Relaxed structures from a DFT study of a Ga vacancy near the interface of SiO2 on the polar faces of Al0.25Ga0.75N

They can include metastable forms and reference structures, such as a clean host or a free molecule. Learned potentials proposed many of the starting structures, and made any amorphous part.

A periodic cell (Al20Ga58H6N75O73Si33, charge +1), relaxed in r2SCAN:
265
Lattice="11.4786 0 0 -0.4415 11.4701 0 0.8757 -0.6175 24.9292" pbc="T T T"
N 2.308 8.83 0.437
N 8.503 7.165 0.48
N 4.633 11.056 0.576
N 9.413 4.146 0.682
N 6.249 4.881 0.736
N 3.301 5.708 0.714
N 0.171 6.438 0.7
N 5.43 7.923 0.677
N 1.042 3.388 0.848
N 10.768 9.558 0.832
N 7.794 10.313 0.837
N 1.89 0.409 0.861
N 10.383 1.125 0.926
N 7.235 1.894 0.865
N 4.141 2.688 0.948
Ga 8.038 5.396 1.237
Ga 10.305 7.708 1.213
Ga 4.102 9.293 1.2
Ga 6.802 0.072 1.337
Ga 3.754 0.84 1.302
Ga 11.163 4.694 1.334
Ga 1.932 7.027 1.26
Ga 7.228 8.504 1.291
Al 1.065 10.059 1.272
Ga 9.023 2.382 1.401
Ga 2.795 3.968 1.423
Al 5.028 6.162 1.361
Al 9.498 10.845 1.421
Al 0.603 1.649 1.452
Ga 5.919 3.16 1.492
N 8.042 5.44 3.229
N 10.295 7.725 3.194
N 4.118 9.228 3.201
N 1.119 9.983 3.196
N 6.782 0.078 3.292
N 3.739 0.85 3.282
N 0.637 1.643 3.32
N 11.179 4.691 3.286
N 5.02 6.204 3.259
N 1.988 7.014 3.254
N 7.176 8.475 3.256
N 9.464 10.79 3.297
N 8.983 2.399 3.352
N 5.921 3.196 3.41
N 2.818 3.995 3.36
Ga 10.802 9.501 3.846
Ga 1.962 0.327 3.87
Ga 10.335 1.116 3.922
Ga 4.13 2.649 3.938
Ga 1.041 3.435 3.939
Ga 9.4 4.209 3.915
Al 6.327 4.971 3.91
Al 3.278 5.749 3.902
Ga 0.179 6.485 3.863
Ga 8.534 7.219 3.879
Al 5.429 7.977 3.853
Al 2.403 8.761 3.878
Ga 7.679 10.257 3.919
Ga 4.583 11.011 3.912
Ga 7.218 1.859 3.962
N 5.229 7.966 5.717
N 1.949 0.349 5.824
N 6.329 4.968 5.817
N 3.238 5.749 5.813
N 0.222 6.454 5.847
N 8.693 7.103 5.777
N 2.408 8.755 5.816
N 10.798 9.524 5.81
N 7.693 10.498 5.811
N 10.34 1.132 5.866
N 7.192 1.843 5.904
N 4.12 2.648 5.884
N 1.003 3.451 5.877
N 9.451 4.205 5.871
N 4.603 11.012 5.888
Al 11.193 4.706 6.449
Al 1.958 6.997 6.423
Al 6.755 0.08 6.495
Ga 3.708 0.843 6.479
Ga 0.636 1.63 6.475
Ga 8.977 2.387 6.456
Ga 5.893 3.191 6.49
Ga 2.791 3.959 6.454
Ga 8.067 5.47 6.52
Ga 5.04 6.262 6.519
Ga 10.33 7.76 6.457
Al 4.16 9.27 6.475
Ga 1.071 10.048 6.459
Ga 9.445 10.776 6.45
N 11.19 4.676 8.338
N 1.943 6.97 8.329
N 6.76 0.112 8.392
N 3.678 0.889 8.439
N 0.658 1.583 8.421
N 8.982 2.383 8.377
N 5.868 3.232 8.446
N 2.815 3.921 8.393
N 10.293 7.779 8.412
N 4.182 9.237 8.389
N 1.071 10.103 8.433
N 9.451 10.772 8.396
N 8.039 5.438 8.474
N 5.063 6.248 8.513
N 7.144 8.481 8.76
Al 4.119 2.677 8.946
Ga 0.138 6.468 8.932
Ga 2.383 8.768 8.933
Ga 10.321 1.109 8.98
Ga 7.21 1.917 9.025
Ga 1.039 3.396 9.037
Ga 9.427 4.162 9.014
Ga 3.277 5.683 9.037
Ga 7.665 10.303 8.983
Ga 4.559 11.047 9.044
Al 1.966 0.378 9.059
Al 6.317 4.953 9.142
Ga 8.537 7.224 9.067
Ga 10.79 9.545 9.083
Al 5.385 7.999 9.199
N 4.085 2.734 10.784
N 10.307 1.12 10.885
N 9.436 4.104 10.927
N 0.159 6.5 10.863
N 2.36 8.695 10.871
N 7.696 10.303 10.933
N 1.994 0.399 11.01
N 7.257 1.925 10.977
N 0.991 3.318 10.986
N 3.202 5.722 11.027
N 4.529 11.029 11.033
N 6.31 4.934 11.102
N 8.533 7.239 11.057
N 10.835 9.578 11.103
Al 1.883 6.96 11.198
N 5.319 8.077 11.194
Ga 6.782 0.13 11.519
Ga 3.805 1.013 11.531
Ga 11.198 4.679 11.515
Al 0.556 1.548 11.57
Al 9.025 2.369 11.56
Ga 5.816 3.084 11.587
Ga 1.193 10.066 11.606
Ga 9.441 10.842 11.571
Ga 2.749 3.894 11.662
Ga 8.148 5.383 11.656
Ga 10.336 7.74 11.696
Ga 7.199 8.548 11.685
Al 3.935 9.348 11.688
Ga 4.966 6.209 11.827
O 5.068 1.968 13.032
O 2.655 9.782 13.118
O 11.72 0.963 13.187
H 2.788 3.777 13.181
O 11.373 5.192 13.246
H 10.412 7.805 13.247
O 6.968 -0.069 13.282
O 9.314 2.141 13.253
O 8.679 5.243 13.373
O 7.554 8.912 13.449
O 4.989 6.016 13.646
O 9.103 11.041 13.733
Si 10.304 1.095 13.968
Si 7.518 10.403 14.045
Si 10.072 5.252 14.184
Si 5.205 2.279 14.645
O 3.269 7.705 14.574
Si 3.003 9.289 14.685
O 6.385 3.419 14.751
O 4.404 10.045 14.893
Si 4.127 6.368 14.965
O 3.734 2.731 15.142
O 10.073 6.587 15.141
O 10.168 4.027 15.22
O 2.981 5.244 15.247
O 10.621 1.476 15.502
O 5.617 1.018 15.554
O 6.925 10.478 15.557
O 1.154 3.245 15.679
Si 2.688 3.758 15.828
O 1.898 9.55 15.83
O 7.743 5.613 15.863
Si 5.375 10.917 15.853
Si 11.07 2.969 16.019
Si 7.113 4.096 16.048
O 5.021 6.619 16.332
Si 8.927 6.696 16.274
O 8.632 8.294 16.505
O 10.926 9.666 16.639
O 8.134 3.039 16.724
O 5.907 4.299 17.114
Si 0.969 9.399 17.172
Si 9.476 9.413 17.346
O 4.879 10.565 17.339
O 2.974 3.786 17.394
O 10.617 3.086 17.578
O 8.619 10.768 17.617
Si 5.572 5.79 17.655
O 9.456 6.195 17.72
O 1.07 7.934 17.903
Si 9.057 2.989 18.07
O 1.437 10.538 18.247
O 6.91 6.305 18.466
O 4.379 5.65 18.723
Si 3.126 4.616 18.752
O 9.876 8.926 18.843
Si 5.367 -0.45 18.894
O 8.867 1.609 18.864
Si 8.418 5.802 18.909
Si 8.47 0.056 18.951
O 1.818 5.543 18.97
O 6.895 -0.06 19.149
O 4.48 0.899 19.095
O 8.562 4.189 19.055
Si 1.377 7.07 19.27
Si 1.686 -0.365 19.772
O 3.396 3.442 19.815
O 4.448 9.737 19.782
O 2.1 1.185 19.968
O 2.601 7.82 20.009
Si 3.585 1.86 20.07
Si 9.949 9.853 20.184
O 11.19 10.878 20.19
O 8.894 6.519 20.27
O 11.568 6.9 20.259
O 8.655 10.8 20.26
Si 3.271 9.112 20.713
O 2.15 10.274 20.821
Si 10.18 7.135 21.045
O 10.034 8.727 21.321
O 4.353 1.888 21.489
O 5.811 -0.259 22.068
O 3.654 8.661 22.234
O 10.106 6.452 22.546
Si 5.26 1.154 22.579
O 6.158 8.629 23.148
O 5.358 4.166 23.229
O 1.564 7.307 23.233
O 11.492 4.271 23.281
O 2.763 4.688 23.335
O 6.461 1.927 23.359
O 10.207 1.905 23.379
O 8.796 4.101 23.379
O 7.406 6.24 23.386
O 1.563 0.877 23.494
O 4.691 6.594 23.528
Si 2.708 8.375 23.54
Ga 6.032 10.367 23.512
O 8.218 -0.57 23.562
O 8.74 8.317 23.567
O 10.354 10.339 23.617
O 4.148 0.639 23.722
Ga 7.034 3.711 23.714
Ga 1.204 5.566 23.668
Si 8.965 6.729 23.664
O 2.012 9.857 23.669
Si 10.223 3.451 23.79
Si 4.213 5.062 23.839
Si 6.16 7.227 23.826
Ga 11.296 0.584 23.868
Si 2.731 -0.061 24.026
Si 8.879 9.846 23.99
H 11.593 9.036 24.739
H 8.076 1.248 24.768
H 1.946 2.76 24.751
H 5.106 2.115 24.864

A periodic cell (Al20Ga58H6N75O73Si33, charge +2, net moment 1 μB), relaxed in r2SCAN:
265
Lattice="11.4786 0 0 -0.4415 11.4701 0 0.8757 -0.6175 24.9292" pbc="T T T"
N 2.302 8.82 0.428
N 8.497 7.143 0.453
N 5.392 7.904 0.619
N 4.632 11.045 0.568
N 9.403 4.138 0.698
N 6.24 4.878 0.746
N 3.284 5.708 0.705
N 0.161 6.432 0.699
N 1.033 3.385 0.848
N 10.768 9.547 0.828
N 7.791 10.31 0.834
N 1.887 0.411 0.859
N 10.379 1.12 0.929
N 7.225 1.885 0.882
N 4.134 2.69 0.948
Ga 8.026 5.389 1.214
Ga 10.297 7.701 1.182
Ga 7.181 8.483 1.166
Ga 4.093 9.281 1.18
Al 1.072 10.058 1.247
Ga 6.792 0.061 1.316
Ga 3.753 0.837 1.275
Ga 11.158 4.69 1.328
Al 5.009 6.161 1.349
Ga 1.922 7.025 1.252
Al 0.601 1.646 1.444
Ga 9.019 2.373 1.395
Ga 2.785 3.97 1.415
Al 9.504 10.837 1.394
Ga 5.907 3.159 1.492
N 7.094 8.438 3.094
N 10.282 7.733 3.202
N 4.112 9.225 3.185
N 1.14 9.987 3.174
N 6.804 0.05 3.334
N 3.749 0.852 3.271
N 0.628 1.635 3.319
N 11.17 4.688 3.289
N 8.042 5.459 3.266
N 4.999 6.193 3.252
N 1.973 7.011 3.257
N 9.466 10.767 3.297
N 8.98 2.398 3.36
N 5.923 3.194 3.418
N 2.805 3.989 3.357
Ga 8.469 7.273 3.706
Ga 7.664 10.16 3.701
Ga 10.855 9.509 3.834
Ga 1.97 0.329 3.851
Ga 10.33 1.106 3.9
Ga 7.218 1.858 3.945
Ga 4.121 2.652 3.922
Ga 1.033 3.43 3.939
Ga 9.399 4.21 3.902
Al 6.31 4.981 3.893
Al 3.265 5.743 3.907
Ga 0.169 6.482 3.853
Al 5.405 7.969 3.865
Al 2.411 8.758 3.876
Ga 4.571 10.996 3.888
N 8.646 8.229 5.543
N 8.296 9.422 5.544
N 5.353 8.009 5.713
N 1.954 0.376 5.809
N 6.325 4.991 5.809
N 3.231 5.744 5.814
N 0.167 6.471 5.847
N 2.449 8.749 5.812
N 10.983 9.561 5.8
N 10.305 1.067 5.852
N 7.194 1.851 5.903
N 4.109 2.662 5.877
N 0.975 3.448 5.879
N 9.442 4.216 5.875
N 4.583 11.015 5.878
Al 1.958 6.999 6.415
Ga 3.662 0.874 6.488
Ga 0.626 1.63 6.477
Ga 9.001 2.343 6.474
Ga 5.841 3.219 6.494
Ga 2.769 3.978 6.462
Al 11.193 4.716 6.468
Ga 5.027 6.339 6.504
Ga 10.462 7.86 6.502
Al 4.211 9.217 6.456
Ga 1.197 10.064 6.483
Ga 9.638 10.729 6.486
Al 6.484 0.329 6.618
Ga 7.99 5.143 6.646
N 11.193 4.68 8.347
N 1.936 6.973 8.318
N 6.763 0.122 8.404
N 3.69 0.895 8.441
N 0.658 1.578 8.419
N 8.989 2.389 8.383
N 5.877 3.242 8.446
N 2.815 3.921 8.397
N 10.297 7.788 8.413
N 4.188 9.236 8.388
N 9.457 10.767 8.382
N 8.046 5.441 8.495
N 5.06 6.254 8.515
N 1.094 10.111 8.45
N 7.14 8.487 8.742
Ga 10.33 1.107 9.005
Al 4.118 2.686 8.969
Ga 3.269 5.692 9.047
Ga 0.149 6.469 8.967
Ga 2.391 8.758 8.955
Ga 7.683 10.307 9.014
Al 1.974 0.382 9.089
Ga 7.226 1.948 9.075
Ga 1.045 3.394 9.056
Ga 9.464 4.155 9.065
Ga 8.556 7.241 9.128
Ga 10.815 9.554 9.134
Ga 4.535 11.024 9.087
Al 6.292 4.971 9.185
Al 5.378 8 9.215
N 4.099 2.74 10.795
N 10.308 1.12 10.897
N 0.162 6.5 10.882
N 2.366 8.69 10.889
N 7.708 10.309 10.93
N 2.011 0.407 11.027
N 7.262 1.928 11.001
N 0.995 3.314 10.994
N 9.442 4.104 10.954
N 3.202 5.726 11.033
N 4.536 11.032 11.049
N 6.321 4.94 11.122
N 8.555 7.242 11.064
N 10.842 9.592 11.11
N 5.329 8.081 11.196
Al 1.881 6.959 11.251
Ga 6.798 0.12 11.547
Ga 3.821 1.026 11.577
Al 0.562 1.546 11.591
Al 9.034 2.37 11.594
Ga 5.82 3.093 11.623
Ga 11.211 4.681 11.552
Ga 1.2 10.071 11.638
Ga 9.446 10.84 11.611
Ga 2.753 3.898 11.676
Ga 8.166 5.409 11.694
Ga 7.217 8.545 11.697
Al 3.94 9.346 11.713
Ga 4.966 6.218 11.846
Ga 10.347 7.747 11.778
O 5.057 1.956 13.041
O 2.652 9.797 13.125
O 11.72 0.936 13.195
H 2.798 3.772 13.191
O 6.968 -0.061 13.307
O 9.324 2.123 13.274
O 11.414 5.166 13.277
H 10.539 7.866 13.292
O 8.721 5.25 13.388
O 7.546 8.913 13.456
O 4.982 6.001 13.653
O 9.103 11.027 13.739
Si 10.312 1.077 13.995
Si 7.51 10.399 14.065
Si 10.108 5.241 14.215
O 3.259 7.699 14.545
Si 5.201 2.272 14.663
O 6.389 3.404 14.745
Si 3.001 9.284 14.693
O 4.41 10.027 14.889
Si 4.113 6.364 14.97
O 3.731 2.732 15.144
O 10.17 3.99 15.22
O 10.109 6.558 15.185
O 2.969 5.24 15.254
O 10.634 1.449 15.524
O 5.606 1.006 15.562
O 6.919 10.467 15.576
O 1.155 3.227 15.698
Si 2.684 3.752 15.841
O 1.906 9.547 15.841
O 7.75 5.608 15.865
Si 5.367 10.906 15.863
Si 11.071 2.951 16.04
Si 7.114 4.095 16.046
O 5.005 6.628 16.332
Si 8.944 6.68 16.288
O 8.644 8.28 16.512
O 10.93 9.662 16.64
O 8.122 3.034 16.733
O 5.893 4.304 17.094
Si 0.969 9.396 17.18
Si 9.482 9.403 17.349
O 4.85 10.559 17.342
O 2.979 3.778 17.404
O 10.606 3.075 17.594
O 8.626 10.758 17.621
Si 5.563 5.791 17.65
O 9.451 6.18 17.741
O 1.076 7.928 17.902
Si 9.044 2.982 18.081
O 1.43 10.533 18.26
O 6.899 6.299 18.465
O 4.374 5.65 18.723
Si 3.125 4.613 18.759
O 9.889 8.923 18.849
Si 5.358 -0.458 18.897
Si 8.466 0.044 18.949
O 8.851 1.6 18.871
Si 8.401 5.791 18.916
O 1.814 5.536 18.979
O 6.892 -0.085 19.139
O 4.483 0.896 19.116
O 8.544 4.179 19.069
Si 1.373 7.063 19.268
Si 1.68 -0.364 19.781
O 3.398 3.443 19.827
O 4.439 9.728 19.785
O 2.097 1.186 19.978
O 2.587 7.815 20.024
Si 3.582 1.861 20.08
Si 9.947 9.852 20.188
O 11.186 10.879 20.212
O 8.872 6.518 20.277
O 11.557 6.898 20.251
O 8.649 10.793 20.263
Si 3.259 9.112 20.711
O 2.144 10.278 20.834
Si 10.169 7.136 21.026
O 10.019 8.724 21.328
O 4.34 1.893 21.509
O 5.805 -0.257 22.052
O 3.643 8.67 22.24
O 10.107 6.442 22.53
Si 5.26 1.151 22.579
O 6.156 8.614 23.107
O 5.343 4.147 23.246
O 1.545 7.302 23.237
O 11.484 4.253 23.296
O 2.74 4.665 23.337
O 6.464 1.913 23.374
O 10.178 1.893 23.406
O 8.788 4.111 23.403
O 7.389 6.226 23.352
O 1.558 0.88 23.498
O 4.658 6.578 23.481
Si 2.694 8.369 23.531
Ga 6.029 10.35 23.473
O 8.213 -0.582 23.562
Si 8.953 6.698 23.63
O 8.73 8.296 23.59
O 10.358 10.327 23.63
O 4.152 0.623 23.731
Ga 7.022 3.695 23.705
Ga 1.19 5.56 23.652
O 1.991 9.849 23.69
Si 10.211 3.442 23.798
Si 4.191 5.051 23.825
Si 6.128 7.207 23.771
Ga 11.293 0.579 23.855
Si 2.727 -0.065 24.02
Si 8.877 9.836 23.977
H 11.598 9.025 24.735
H 8.06 1.243 24.783
H 1.937 2.761 24.75
H 5.108 2.125 24.862

A periodic cell (Al20Ga58H6N75O73Si33, charge +2, net moment 1 μB), relaxed in r2SCAN:
265
Lattice="11.4786 0 0 -0.4415 11.4701 0 0.8757 -0.6175 24.9292" pbc="T T T"
N 2.326 8.831 0.409
N 8.538 7.181 0.48
N 4.643 11.068 0.571
N 9.446 4.152 0.668
N 6.283 4.939 0.735
N 3.338 5.694 0.703
N 0.212 6.434 0.663
N 5.452 7.934 0.675
N 1.067 3.373 0.834
N 10.773 9.56 0.84
N 7.798 10.31 0.848
N 1.888 0.396 0.856
N 10.376 1.126 0.939
N 7.259 1.915 0.861
N 4.156 2.684 0.896
Ga 8.087 5.411 1.234
Ga 1.962 7.027 1.242
Ga 10.353 7.705 1.206
Ga 4.113 9.307 1.201
Ga 6.815 0.087 1.347
Ga 3.753 0.841 1.298
Ga 11.208 4.697 1.313
Ga 7.261 8.506 1.331
Al 1.073 10.048 1.281
Ga 9.044 2.406 1.432
Ga 5.929 3.183 1.443
Ga 2.811 3.956 1.423
Al 5.039 6.19 1.387
Al 9.499 10.843 1.445
Al 0.606 1.643 1.455
N 8.03 5.43 3.169
N 2.034 7.025 3.224
N 10.333 7.71 3.177
N 4.149 9.235 3.192
N 1.132 9.978 3.197
N 6.799 0.088 3.288
N 3.74 0.857 3.268
N 0.643 1.645 3.319
N 11.22 4.708 3.251
N 5.036 6.217 3.266
N 7.226 8.447 3.303
N 9.47 10.79 3.312
N 9.006 2.446 3.406
N 5.92 3.208 3.371
N 2.831 3.999 3.352
Ga 8.593 7.15 3.84
Al 5.461 7.989 3.842
Ga 10.807 9.492 3.848
Ga 1.965 0.327 3.876
Ga 10.347 1.115 3.928
Ga 7.216 1.877 3.947
Ga 4.137 2.652 3.933
Ga 1.048 3.438 3.935
Ga 9.428 4.286 3.864
Al 6.335 4.97 3.897
Al 3.296 5.752 3.905
Ga 0.241 6.496 3.86
Al 2.428 8.77 3.877
Ga 4.596 11.028 3.908
Ga 7.684 10.264 3.969
N 9.514 4.964 5.71
N 9.036 6.562 5.679
N 5.237 7.979 5.721
N 1.927 0.347 5.823
N 6.288 4.955 5.809
N 3.276 5.753 5.81
N 0.377 6.505 5.827
N 2.446 8.778 5.809
N 10.781 9.465 5.803
N 10.351 1.096 5.866
N 7.139 1.843 5.894
N 4.096 2.649 5.875
N 0.97 3.469 5.87
N 7.651 10.429 5.855
N 4.588 11.027 5.876
Al 2.037 7.025 6.438
Al 6.743 0.035 6.493
Ga 3.689 0.844 6.488
Ga 0.63 1.644 6.49
Ga 5.853 3.178 6.515
Ga 2.779 3.97 6.461
Al 11.284 4.832 6.454
Ga 5.016 6.245 6.549
Ga 10.444 7.68 6.467
Al 4.155 9.305 6.491
Ga 1.063 10.035 6.464
Ga 9.42 10.687 6.462
Ga 8.885 2.036 6.551
Ga 7.883 5.44 6.683
N 11.191 4.689 8.326
N 1.96 6.976 8.336
N 6.759 0.128 8.391
N 3.674 0.892 8.441
N 0.66 1.589 8.425
N 8.978 2.389 8.377
N 2.81 3.928 8.396
N 10.294 7.765 8.402
N 4.19 9.246 8.394
N 1.07 10.099 8.428
N 9.456 10.771 8.394
N 5.856 3.24 8.461
N 5.064 6.249 8.531
N 8.012 5.437 8.555
N 7.144 8.486 8.764
Ga 10.343 1.091 9.007
Al 4.105 2.679 8.969
Ga 9.444 4.173 9.03
Ga 0.153 6.478 8.974
Ga 2.384 8.773 8.953
Ga 7.67 10.321 9.004
Al 1.965 0.373 9.072
Ga 7.181 1.921 9.069
Ga 1.035 3.401 9.054
Ga 3.269 5.687 9.07
Ga 8.562 7.233 9.148
Ga 10.788 9.54 9.104
Ga 4.562 11.056 9.065
Al 6.289 4.948 9.218
Al 5.375 8.004 9.228
N 4.085 2.735 10.8
N 10.301 1.123 10.895
N 9.438 4.102 10.932
N 0.164 6.495 10.887
N 2.361 8.693 10.879
N 7.698 10.304 10.936
N 1.994 0.398 11.015
N 7.253 1.926 11.001
N 0.99 3.316 10.993
N 3.202 5.723 11.05
N 4.53 11.032 11.043
N 6.307 4.931 11.148
N 8.554 7.241 11.085
N 10.831 9.583 11.097
Al 1.881 6.962 11.245
N 5.323 8.078 11.202
Ga 6.791 0.117 11.547
Ga 11.2 4.677 11.546
Ga 3.804 1.013 11.555
Al 0.554 1.544 11.585
Al 9.025 2.372 11.583
Ga 5.81 3.082 11.631
Ga 1.181 10.063 11.62
Ga 9.437 10.834 11.585
Ga 2.744 3.893 11.683
Ga 8.161 5.401 11.691
Ga 7.216 8.546 11.702
Al 3.934 9.35 11.7
Ga 10.347 7.749 11.784
Ga 4.966 6.215 11.86
O 5.049 1.954 13.049
O 2.638 9.776 13.116
O 11.713 0.938 13.193
H 2.783 3.766 13.199
O 6.951 -0.063 13.311
O 9.318 2.127 13.268
O 11.391 5.149 13.278
H 10.565 7.863 13.295
O 8.697 5.228 13.393
O 7.537 8.91 13.465
O 4.988 6.007 13.671
O 9.091 11.03 13.745
Si 10.301 1.076 13.985
Si 7.502 10.4 14.06
Si 10.085 5.228 14.213
O 3.254 7.691 14.574
Si 5.189 2.26 14.667
Si 2.979 9.274 14.68
O 6.374 3.392 14.77
O 4.381 10.029 14.884
Si 4.114 6.359 14.982
O 3.72 2.719 15.157
O 10.152 3.987 15.234
O 10.082 6.547 15.186
O 2.967 5.235 15.256
O 10.624 1.445 15.519
O 5.589 0.997 15.577
O 6.904 10.457 15.572
O 1.145 3.225 15.693
Si 2.672 3.748 15.832
O 1.858 9.533 15.809
Si 5.353 10.893 15.848
O 7.734 5.581 15.891
Si 11.062 2.944 16.034
Si 7.103 4.068 16.069
Si 8.922 6.662 16.293
O 5.005 6.607 16.353
O 8.591 8.256 16.511
O 10.875 9.633 16.628
O 8.115 3.007 16.751
O 5.892 4.28 17.132
Si 0.921 9.367 17.139
Si 9.428 9.382 17.34
O 4.838 10.524 17.329
O 2.961 3.785 17.401
O 10.611 3.065 17.595
O 8.58 10.743 17.62
Si 5.565 5.774 17.669
O 9.444 6.181 17.753
O 1.042 7.907 17.875
Si 9.052 2.966 18.087
O 1.384 10.494 18.226
O 6.897 6.28 18.5
Si 3.107 4.625 18.749
O 4.371 5.642 18.743
O 9.826 8.895 18.841
Si 5.324 -0.428 18.857
Si 8.429 0.047 18.94
O 8.877 1.585 18.886
Si 8.407 5.774 18.93
O 4.415 0.915 19.027
O 1.807 5.553 18.984
O 6.844 -0.006 19.113
O 8.554 4.163 19.078
Si 1.359 7.08 19.254
Si 1.605 -0.379 19.724
O 1.982 1.19 19.833
O 3.349 3.443 19.819
O 4.42 9.8 19.815
Si 3.462 1.846 19.966
O 2.572 7.859 19.996
Si 9.88 9.834 20.171
O 11.12 10.86 20.173
O 8.886 6.473 20.311
O 11.56 6.922 20.256
O 8.573 10.761 20.256
Si 3.223 9.154 20.699
O 2.1 10.321 20.806
Si 10.173 7.138 21.036
O 9.98 8.722 21.324
O 4.119 1.755 21.445
O 5.92 -0.218 22.053
O 3.629 8.721 22.233
Si 5.088 1.074 22.474
O 10.158 6.486 22.565
O 6.119 8.625 23.136
O 6.29 1.978 23.16
O 1.611 7.256 23.188
O 5.419 4.034 23.265
O 8.901 4.159 23.326
O 11.567 4.218 23.259
O 2.82 4.62 23.321
O 10.185 1.895 23.384
O 7.439 6.205 23.404
O 1.537 0.872 23.507
O 4.792 6.487 23.469
Si 2.681 8.382 23.523
Ga 6.027 10.363 23.541
O 8.209 -0.565 23.585
Ga 1.26 5.527 23.64
O 8.672 8.313 23.57
O 10.342 10.321 23.623
O 4.119 0.504 23.676
Ga 7.159 4.163 23.729
Si 9.028 6.753 23.68
O 1.908 9.82 23.676
Si 10.283 3.44 23.781
Si 4.253 4.996 23.847
Si 6.179 7.238 23.836
Ga 11.269 0.571 23.878
Si 2.67 -0.108 24.03
Si 8.868 9.842 24.004
H 1.972 2.733 24.738
H 8.169 1.268 24.765
H 5.099 2.116 24.81
H 11.594 9.055 24.75
